First-principles data

AlAs2In2N (#119) by WC (remark: doubtful: it includes the strain energy of another functional's geometry) -> ΔEf -0.1 eV atom⁻¹
CdRhScZn3 (#160) by PBEsol -> volume 15 Å3/atom
B3N2As (P3m1), at 4 GPa by HSE06 -> near-Fermi-level density of states (DOS, window half-width ≈ 0.2 eV) 0.059 states/eV per atom
AuCaGaSr (#160), lattice fixed to that of SrCaRhGa by HSE06 -> calculated energy band gap 0.0 eV
Fe2CoPt2Ni (P4mm) by r2SCAN+rVV10 -> volume 13 Å3/atom
InGaAs2 (Cm), +0.75% biaxial strain in the (001) plane by r2SCAN+rVV10 -> volume 25 Å3/atom
CoNiRh2 (#12) by LDA -> calculated energy band gap 0.0 eV
BGa3P4 (#25) by PBEsol -> polycrystalline longitudinal sound velocity 6.755 km/s, polycrystalline transverse sound velocity 4.010 km/s, elastic Debye temperature θD 507.6 K
CoRhTa (#12), (001) plane strained biaxially by -1.5% by r2SCAN -> frequency of the lowest Γ-point optical mode (negative values denote imaginary frequencies) 113.7 1/cm
Hf2Ir (I4/mcm) by MACE-MPA-0 (machine-learned potential) -> ΔEf -0.7 eV atom⁻¹
Cu2HfP2 (#164), external pressure of 2 GPa by HSE06 -> calculated energy band gap 0.0 eV
BeSTe3Zn3 (#160) by HLE17 -> calculated lowest direct bandgap 1.507 eV
Ba4MgIn (P4/mmm) by HISS -> volume 50 Å3/atom
Sr2ZrMnO6 (Fm-3m) by PET-OMat-S (machine-learned potential) (remark: not the ground state) -> frequency of the lowest Γ-point optical mode (negative values denote imaginary frequencies) -103.4 1/cm
CaK2S4Sn (#10) by PBEsol (remark: without LO-TO splitting) -> maximum zone-center phonon frequency (no LO-TO splitting) 282 1/cm
ordered W0.8Mo0.2 (#12) by PBEsol -> near-Fermi-level density of states (DOS, window half-width ≈ 0.2 eV) 0.485 states/eV per atom, direction-averaged ωp 7.757 eV, mean ρ0 × λ over crystal directions 7.670 10⁻¹⁶ Ω m²
CClN (#59), external pressure of 3 GPa by HSE06+D3 -> d_max from C to its first coordination shell 1.156 Å, relative volume variation -21.18 %
CN3TaTi3 (#187) by SevenNet-0 (machine-learned potential) -> shear modulus (VRH average) 44.94 GPa, VRH-averaged elastic modulus E 126.2 GPa, Poisson's ratio νH in the Hill approximation 0.405
B19 AuTi (#51) by EAM (force field) -> frequency of the lowest Γ-point optical mode (negative values denote imaginary frequencies) 49.27 1/cm
AlGaPdRu (#216) by r2SCAN -> volume 14 Å3/atom
Sr2CaMg6N6 (P-31m) by r2SCAN -> density ρ 3.535 g/cm3, mean distance to the closest neighbouring atom 2.245 Å, lattice parameter a 6.211 Å, cell parameter along the c axis 6.259 Å, average distance between Sr and its 6 nearest neighbours 2.709 Å, average distance between Ca and its 6 nearest neighbours 2.688 Å
Pb2S4Si (#11) by SevenNet-l3i5 (machine-learned potential) -> frequency of the lowest Γ-point optical mode (negative values denote imaginary frequencies) -58.55 1/cm
TiRuPtAl (I-4m2) by PBEsol+DMFT -> max. long-lived d moment (PM state) 0.069 μ_B, highest instantaneous on-site magnetic moment of the d electrons 1.523 μ_B, mass enhancement m*/m 1.115
ordered In0.25Ga0.25Al0.5N (#38), (001) plane strained biaxially by -0.5% by r2SCAN -> lattice parameter a 3.204 Å, length of lattice vector b 6.425 Å, cell parameter along the c axis 9.189 Å, density ρ 5.171 g/cm3, mean distance to the closest neighbouring atom 1.926 Å, shortest center-to-vertex distance in the In coordination polyhedron 2.091 Å
ordered Sr2.5Ca1.5RuN4 (#1) by HSE06 -> orientationally averaged effective hole mass (harmonic average) 1.593 m_e
LaNiTi2 (#123), lattice fixed to that of LaSc2Ni by PBEsol (remark: without LO-TO splitting) -> maximum zone-center phonon frequency (no LO-TO splitting) 192 1/cm
ordered Mg0.5Hg0.5Te (#115), (001) plane strained biaxially by -0.5% by HSE06 -> calculated energy band gap 1.4 eV
L10 FeNi, (110) plane strained biaxially by +0.5% by SevenNet-l3i5 (machine-learned potential) -> frequency of the lowest Γ-point optical mode (negative values denote imaginary frequencies) 179.2 1/cm
Fe2MnNi (#139), (001) plane strained biaxially by -1% by PBEsol+DMFT -> max. long-lived d moment (PM state) 1.584 μ_B, highest instantaneous on-site magnetic moment of the d electrons 2.539 μ_B, mass enhancement m*/m 2.894
AgAu3Ca2Mg2Zn2 (#5) by BEEF-vdW -> volume 22 Å3/atom
Ge7Si9 (R3m) by PET-OMAD-S (machine-learned potential) -> ΔEf 0.0 eV atom⁻¹
TiRu3C (Pm-3m), on the lattice of ZrRu3C by PBEsol (remark: without LO-TO splitting) -> maximum zone-center phonon frequency (no LO-TO splitting) 529 1/cm